Calculated properties

[HSE06] LuInOS in Cmme: formation energy = -1.86 eV per atom
[PBEsol] AgInTe2O8 in C2/m: formation energy = -0.83 eV per atom
[PBEsol+D3(BJ)] strontium magnesium arsenide SrMg2As2 in I4/mmm: elastic constant C44 = 7.49 GPa, median energy of the optical transitions = 3.287 eV, Poisson's ratio (Hill average) = 0.325
[LDA] Cs3Cu3As2 in R-3m: volume = 27.7 Å³ per atom
[PBEsol] intermetallic BaIr2Ni in R-3m: bulk modulus = 110 GPa
[PET-OMAD-S+D3(BJ) (machine-learned potential)] β-InSe in P63/mmc, [11-20] axis strained uniaxially by +0.5%: energy relative to the unstrained cell = 0.086 meV/atom, uniaxial stress, positive in tension = 0.234 GPa
[HSE06] intermetallic Mn3FeAl4 in P4/mmm (remark: doubtful: it relaxed to a cell whose proportions differ from the given one's by over 8%): magnetic moment = 1.69 μB per atom
[HSE06] Ti3Mo2Zn in P4/mmm: formation energy = -0.10 eV per atom
[HSE06] Cd2NF in I41/amd: density of states within about 0.2 eV of the Fermi level = 0.046 states/eV per atom
[rigid-ion Morse (force field)] rutile SnO2 in P42/mnm, +2.4% shear strain between [001] and [110] (remark: without LO-TO splitting): highest zone-center phonon = 858 cm⁻¹; vs observed: unstrained SnO2 (rutile, P42/mnm): highest zone-centre phonon 776 cm⁻¹ (B2g Raman)
[LDA] LaSeCl in Pmmn: formation energy = -2.24 eV per atom
[PBEsol] AlB4N5 in I-4m2: lowest optical phonon at the zone centre (negative if imaginary) = 244.0 cm⁻¹, mean electronic relative permittivity = 4.790, mean lattice thermal conductivity at 300 K = 248.3 W/(m K), lattice thermal conductivity across the c axis at 300 K = 305.6 W/(m K), mean lattice thermal conductivity at 300 K with a single isotope of each element = 287.4 W/(m K), long-wavelength refractive index (mean over directions) = 2.188
[r2SCAN] NaMg4SbBi2 in P4/mmm: density = 4.511 g/cm³, mean distance to the nearest neighbour = 3.023 Å, lattice constant a = 4.702 Å, lattice constant c = 10.99 Å, mean distance from the Na site to its 20 nearest neighbours = 4.230 Å
[PET-OMAD-S (machine-learned potential)] hafnium gallium sulfide HfGaS in P4/nmm: lowest optical phonon at the zone centre (negative if imaginary) = 85.64 cm⁻¹
[MS-B86bl] Ga2ZnSTeSe2 in P1: volume = 25.8 Å³ per atom
[MACE-MPA-0 (machine-learned potential)] intermetallic V3Al in P4/mmm: lowest optical phonon at the zone centre (negative if imaginary) = 141.1 cm⁻¹